Computed values

Q: What does HSE06@PBE give for a two-dimensional crystal of BiSb3Se2Te4 (+0.5% uniaxial strain along the shortest lattice vector)?
A: The E_vac − E_VBM is 5.18 eV.

Q: What does HSE06@PBE give for a two-dimensional crystal of As2Se3 (isotropic in-plane strain of +0.8%)?
A: The E_vac − E_VBM is 5.66 eV.

Task: estimate the r²SCAN result for a sheet of CrAsS4 (+2.25% biaxial strain in its plane) (remark: not the ground state).
Answer: E_vac − E_VBM 6.41 eV

Q: What does GGA-PBE give for a two-dimensional crystal of GeBiInTe4 (isotropic in-plane strain of -0.5%) (remark: doubtful: the k-points may have missed a band edge, or a crossing of bands)?
A: The E_vac − E_VBM is 4.90 eV.

Task: estimate the LDA result for a two-dimensional crystal of Zn2NBr (isotropic in-plane strain of -1%).
Answer: E_vac − E_VBM 4.00 eV

Q: What does LDA give for a two-dimensional crystal of ZrHfP2I2?
A: The E_vac − E_VBM is 4.79 eV.

Q: What does HSE give for a two-dimensional crystal of H3OCl?
A: The E_vac − E_VBM is 8.93 eV.

Q: What does LDA give for a sheet of Sb2S3 (-2% uniaxial strain in its plane, at right angles to a shortest lattice vector)?
A: The E_vac − E_VBM is 5.55 eV.

Task: estimate the GGA-PBEsol result for a sheet of TaOBrI.
Answer: E_vac − E_VBM 5.07 eV

Task: estimate the GGA-PBEsol result for a sheet of MoWS4 (+6% biaxial strain in its plane).
Answer: E_vac − E_VBM 5.56 eV

Q: What does r2SCAN+D3(BJ) give for a two-dimensional crystal of ordered In0.75Ga0.25Te (in the In3GaSe4 lattice) (remark: doubtful)?
A: The E_vac − E_VBM is 5.03 eV.

Task: estimate the LAK result for a two-dimensional crystal of SiP.
Answer: E_vac − E_VBM 6.07 eV

Q: What does GGA-PBEsol give for a two-dimensional crystal of Mn2AsPO6 (remark: not the ground state; doubtful)?
A: The E_vac − E_VBM is 4.63 eV.

Task: estimate the GGA-PBEsol result for a two-dimensional crystal of AlCrBr6 (in the CrFeBr6 lattice).
Answer: E_vac − E_VBM 6.40 eV

Q: What does HSE03 give for a sheet of WMoSe3Te (remark: doubtful)?
A: The E_vac − E_VBM is 5.55 eV.

Task: estimate the HSE06@PBE result for a sheet of ZrPtS4 (-1% uniaxial strain in its plane, at right angles to a shortest lattice vector).
Answer: E_vac − E_VBM 6.30 eV

Task: estimate the HSE06@PBE result for a two-dimensional crystal of In2PBr.
Answer: E_vac − E_VBM 5.75 eV

Task: estimate the optB88-vdW result for a two-dimensional crystal of Ti2GeO2 (in the V2GeO2 lattice).
Answer: E_vac − E_VBM 5.42 eV

Task: estimate the HSE06@PBE result for a two-dimensional crystal of BiSbSeTe2 (uniaxial Δa/a0 = +3% at fixed transverse dimensions, with a the shortest lattice vector).
Answer: E_vac − E_VBM 5.46 eV

Task: estimate the PBE0@PBE result for a two-dimensional crystal of ordered WS1.5Se0.5 (isotropic in-plane strain of +2%) (remark: doubtful).
Answer: E_vac − E_VBM 6.27 eV

Q: What does r²SCAN give for a two-dimensional crystal of Bi2Te2Se (isotropic in-plane strain of +0.75%)?
A: The E_vac − E_VBM is 5.74 eV.

Q: What does GGA-PBEsol give for a two-dimensional crystal of Y2Sb4Te9 (in the Bi2Sb4Te9 lattice)?
A: The E_vac − E_VBM is 5.18 eV.

Task: estimate the r²SCAN result for a two-dimensional crystal of In4TeSeS2 (remark: doubtful).
Answer: E_vac − E_VBM 6.15 eV

Q: What does r²SCAN give for a sheet of SnMgO2 (remark: doubtful)?
A: The E_vac − E_VBM is 3.67 eV.